* aqueous cleavage of the Si-O bond of SiH2(SiH3)-OH (a cluster model of silicon) by acid hydrolysis with H3O⁺, explicit solvation by 3 further H2O, 1 mol dm⁻³ etchant, by an associative mechanism: DLPNO-CCSD(T)/CBS//B3LYP-D4 plus ωB97M-V/SMD solvation (remark: this method missed its lab check; the change with temperature is unreliable; probably too high, as the hydronium must stay beside the bond) log10 of the per-bond transition state theory rate in s⁻¹ at 80 °C in 1 M etchant 3.7, log10 of the per-bond transition state theory rate in s⁻¹ at 160 °C in 1 M etchant 3.9
* aqueous Sn-O scission with H₃PO₄ as the etching species (Sn(OH)₃-OSn(OH)₃ cluster for SnO₂), microsolvated with 1 extra explicit H₂O, c(etchant) = 1 mol L⁻¹, new group adds to the metal first: LC-ωPBE-D3(BJ)/SMD//B3LYP-D4 (remark: this method missed its lab check; the change with temperature is unreliable; rough, as its top isn't a saddle; the metal has fewer neighbors than in many solids, so may react far more easily than its film; the metal may hold too few waters; ωB97M-V's barriers on metals are below measured ones; forms with a further bridge, which can be much lower, were left out) log10 of the per-bond transition state theory rate in s⁻¹ at 80 °C in 1 M etchant 6.2, log10 of the per-bond transition state theory rate in s⁻¹ at 160 °C in 1 M etchant 7.5
* Si–Si bond rupture on H₂O attack in aqueous medium (silicon represented by the cluster SiF₃–SiH₂SiH₃), 3 additional explicit water molecules, pure water, associative mechanism: r²SCAN-D4/SMD//B3LYP-D4 (remark: this method missed its lab check; the change with temperature is unreliable) log10 of the Eyring rate constant per bond (s⁻¹) in pure water at 80 °C 0.5, log10 of the Eyring rate constant per bond (s⁻¹) in pure water at 160 °C 1.3
* the aqueous cleavage of the Ge-Si bond of GeH2(OH)-SiH3 (a cluster model of SiGe) by water (helped by NH3), 3 further explicit waters, etchant at 1 mol/L, direct path with no adduct: PBE0-D3(BJ)/SMD//B3LYP-D4 (remark: this method missed its lab check; the change with temperature is unreliable; ωB97M-V's barriers for Ge and SiGe are far above those from measured etch rates) log10 of the per-bond transition state theory rate in s⁻¹ at 80 °C in 1 M etchant -6.6
* the aqueous cleavage of the Si-O bond of SiF3-OAl(OH)3⁻ (a cluster model of a silicate of Al) by HF, 3 further explicit waters, etchant at 1 mol/L, associative path: LC-ωPBE-D3(BJ)/SMD//B3LYP-D4 (remark: this method missed its lab check; the change with temperature is unreliable; the metal has fewer neighbors than in many solids, so may react far more easily than its film; the metal may hold too few waters; forms with a further bridge, which can be much lower, were left out) log10 of the per-bond transition state theory rate in s⁻¹ at 80 °C in 1 M etchant 7.5
* the aqueous cleavage of the Si-O bond of SiF3-OSiH3 (a cluster model of SiO2) by NH3, 3 further explicit waters, etchant at 1 mol/L, associative path: r²SCAN-D4/SMD//B3LYP-D4 (remark: this method missed its lab check; the change with temperature is unreliable; another of the molecules may react from a side branch more easily) log10 of the per-bond transition state theory rate in s⁻¹ at 80 °C in 1 M etchant 6.3
* cluster-model (Si10, H-capped, (100)-like) edge SiH(OH)-Si bond under oxidation by H₂O₂ with HF in aqueous solution, extra explicit H2O: 3, etchant: 1 M and preassociated, oxidation: multistep: PBE0-D3(BJ)/SMD//B3LYP-D4 (remark: this method missed its lab check; the change with temperature is unreliable) log10(k_Eyring/s⁻¹) per bond at 80 °C with 1 mol/L pre-associated etchant 1.5
* aqueous cleavage of the Si-O bond of Si(OPO(OH)2)(OSiH3)2-OSiH3 (a cluster model of SiO2) by H3PO4, explicit solvation by 3 further H2O, 1 mol dm⁻³ etchant, by an associative mechanism: LC-ωPBE-D3(BJ)/SMD//B3LYP-D4 (remark: this method missed its lab check) log10 of the per-bond transition state theory rate in s⁻¹ at 25 °C in 1 M etchant 4.7
* the aqueous cleavage of the Si-Si bond of Si(OH)F-Si on an edge of a ten-atom cage cut from silicon and capped with H, as on a (100) face (a cluster model of silicon) by HF2⁻ with NH4⁺, 3 further explicit waters, etchant at 1 mol/L, its parts already together, associative path: ωB97M-V/C-PCM//B3LYP-D4 (remark: this method missed its lab check; the change with temperature is unreliable) log10(k_Eyring/s⁻¹) per bond at 80 °C with 1 mol/L pre-associated etchant 4.4
* aqueous Y-O scission with H₂O₂ as the etching species (no O-O cleavage, Y(OH)F(H₂O)-OY(OH)₂(H₂O) cluster for Y₂O₃), 3 additional explicit water molecules, 1 M etchant, pathway in which the metal first binds the incoming group: PBE0-D3(BJ)/SMD//B3LYP-D4 (remark: this method missed its lab check; the metal has fewer neighbors than in many solids, so may react far more easily than its film; the metal may hold too few waters; ωB97M-V's barriers on metals are below measured ones; forms with a further bridge, which can be much lower, were left out) log10 of the per-bond transition state theory rate in s⁻¹ at 25 °C in 1 M etchant 7.3
* the aqueous cleavage of the Si-O bond of Si(OSiH3)2(SiH3)-OSiH3 (a cluster model of silicon's native oxide) by H3PO4, 3 further explicit waters, etchant at 1 mol/L, associative path: ωB97M-V/C-PCM//B3LYP-D4 (remark: this method missed its lab check; the change with temperature is unreliable) log10 of the per-bond transition state theory rate in s⁻¹ at 80 °C in 1 M etchant -1.6, log10 of the per-bond transition state theory rate in s⁻¹ at 160 °C in 1 M etchant -1.2
* acid hydrolysis of the Si–F bond in Si(OH)₃-F by aqueous H₃O⁺, 1 extra explicit H2O, 1 M etchant, associative mechanism: ωB97M-V/C-PCM//B3LYP-D4 (remark: this method missed its lab check; the change with temperature is unreliable; with so few waters the barrier may be far off) log10 of the per-bond transition state theory rate in s⁻¹ at 80 °C in 1 M etchant -4.2, log10 of the per-bond transition state theory rate in s⁻¹ at 160 °C in 1 M etchant -2.4
* aqueous-phase oxidation of SiH(OH)₂-GeH₃ (a cluster representing SiGe) at the Si-Ge bond by the ClO⁻ ion, 3 additional explicit water molecules, 1 M etchant, stepwise oxidation: ωB97M-V/C-PCM//B3LYP-D4 (remark: this method missed its lab check; the change with temperature is unreliable; only the oxidant's O transfer was searched, and its Cl transfer may be much faster; ωB97M-V's barriers for Ge and SiGe are far above those from measured etch rates) log10 of the per-bond transition state theory rate in s⁻¹ at 80 °C in 1 M etchant 6.2
* the aqueous cleavage of the Si-H bond of SiH(SiH3)2-H (a cluster model of silicon) by HF2⁻, 1 further explicit water, etchant at 1 mol/L, associative path: ωB97M-V/C-PCM//B3LYP-D4 (remark: this method missed its lab check; the change with temperature is unreliable; rough, as its top isn't a saddle; with so few waters the barrier may be far off) log10 of the per-bond transition state theory rate in s⁻¹ at 80 °C in 1 M etchant -0.6
* aqueous V-O scission with F⁻ as the etching species (VO(OH)₂-OVO(OH)₂ cluster for V₂O₅), 3 additional explicit water molecules, 1 M etchant, pathway in which the metal first binds the incoming group: PBE0-D3(BJ)/SMD//B3LYP-D4 (remark: this method missed its lab check; the change with temperature is unreliable; the vibrations don't confirm a saddle; the metal has fewer neighbors than in many solids, so may react far more easily than its film; the metal may hold too few waters; ωB97M-V's barriers on metals are below measured ones; forms with a further bridge, which can be much lower, were left out) log10 of the per-bond transition state theory rate in s⁻¹ at 80 °C in 1 M etchant 4.1
* aqueous-phase rupture of the Hf–N linkage in HfF₃-NH₂, a molecular model of surface-oxidised hafnium nitride, by HF together with H₃O⁺, explicit solvation by 3 extra waters, 1 molar etchant in preassociated form, bond from metal to entering group formed first: LC-ωPBE-D3(BJ)/SMD//B3LYP-D4 (remark: this method missed its lab check; the change with temperature is unreliable; the metal has fewer neighbors than in many solids, so may react far more easily than its film; the metal may hold too few waters; ωB97M-V's barriers on metals are below measured ones) log10(k_Eyring/s⁻¹) per bond at 80 °C with 1 mol/L pre-associated etchant 5.1
* Si(CH₃)₃-OSi(OH)₃ (cluster model of a silylated oxide or low-k film) undergoing Si-O bond cleavage in water by H₃PO₄ with H₃O⁺, adduct-free direct pathway, 1 M etchant as a preformed complex, 3 added explicit waters: r²SCAN-D4/SMD//B3LYP-D4 (remark: this method missed its lab check) log10(k_Eyring/s⁻¹) per bond at 25 °C with 1 mol/L pre-associated etchant -6.3
* neutral Ge–S bond hydrolysis in GeH₂(OH)–SGeH₃ (GeS₂ cluster model) in water, 3 additional explicit water molecules, pure water, associative mechanism: LC-ωPBE-D3(BJ)/SMD//B3LYP-D4 (remark: this method missed its lab check; the change with temperature is unreliable; rough, as its top isn't a saddle) log10 of the Eyring rate constant per bond (s⁻¹) in pure water at 80 °C -2.5, log10 of the Eyring rate constant per bond (s⁻¹) in pure water at 160 °C -1.3
* aqueous-phase rupture of the Si–O linkage by the OH⁻ ion in a silylated oxide or low-permittivity film modeled as the cluster Si(CH₂CH₂CF₃)(CH₃)₂-OSiH₃, explicit solvation by 3 further H2O, 1 mol dm⁻³ etchant, by an associative mechanism: r²SCAN-D4/SMD//B3LYP-D4 (remark: this method missed its lab check; the change with temperature is unreliable) log10 of the per-bond transition state theory rate in s⁻¹ at 80 °C in 1 M etchant 0.7
* Si–Si cleavage step in silicon wet etching by aqueous HF with H₃O⁺ (cluster model SiF₃-SiH₃), associative reaction path, 1 M etchant as a preformed complex, 3 added explicit waters: DLPNO-CCSD(T)/CBS//B3LYP-D4 plus ωB97M-V/SMD solvation (remark: this method missed its lab check; the change with temperature is unreliable) log10(k_Eyring/s⁻¹) per bond at 80 °C with 1 mol/L pre-associated etchant -9.9
* hydrolytic cleavage of the tungsten–oxygen bond of the WO₃ model compound WO₂(OH)-OWO₂OH by H₃O⁺ in aqueous acid, hydrolysis reaction, 6 additional explicit waters, etchant concentration 1 mol/L: ωB97M-V/C-PCM//B3LYP-D4 (remark: this method missed its lab check; the change with temperature is unreliable; the metal has fewer neighbors than in many solids, so may react far more easily than its film; the metal may hold too few waters; ωB97M-V's barriers on metals are below measured ones; forms with a further bridge, which can be much lower, were left out) log10 of the per-bond transition state theory rate in s⁻¹ at 80 °C in 1 M etchant 3.3, log10 of the per-bond transition state theory rate in s⁻¹ at 160 °C in 1 M etchant 5.1
* aqueous-phase rupture of the Hf–N linkage in Hf(OH)₃-NHHf(OH)₃, a molecular model of surface-oxidised hafnium nitride, by HF together with H₃O⁺, explicit solvation by 3 extra waters, 1 molar etchant in preassociated form, bond from metal to entering group formed first: LC-ωPBE-D3(BJ)/SMD//B3LYP-D4 (remark: this method missed its lab check; the change with temperature is unreliable; the metal has fewer neighbors than in many solids, so may react far more easily than its film; the metal may hold too few waters; ωB97M-V's barriers on metals are below measured ones; forms with a further bridge, which can be much lower, were left out) log10(k_Eyring/s⁻¹) per bond at 80 °C with 1 mol/L pre-associated etchant 3.4
* the aqueous oxidation of the Si-B bond of Si(OH)3-BH3⁻ (a cluster model of boron-doped silicon) by HO2⁻, 3 further explicit waters, etchant at 1 mol/L, one-step oxidation: LC-ωPBE-D3(BJ)/SMD//B3LYP-D4 (remark: this method missed its lab check; the change with temperature is unreliable; continuum solvation is poor at so high a charge) log10 of the per-bond transition state theory rate in s⁻¹ at 80 °C in 1 M etchant -4.5
* attack of aqueous OH⁻, accompanied by N(CH₃)₄⁺, that breaks the Ge–Ge bond of the Ge cluster model Ge(OH)₃-GeH₃, associative reaction path, 1 M etchant as a preformed complex, 3 added explicit waters: r²SCAN-D4/SMD//B3LYP-D4 (remark: this method missed its lab check; the change with temperature is unreliable; ωB97M-V's barriers for Ge and SiGe are far above those from measured etch rates) log10(k_Eyring/s⁻¹) per bond at 80 °C with 1 mol/L pre-associated etchant 3.0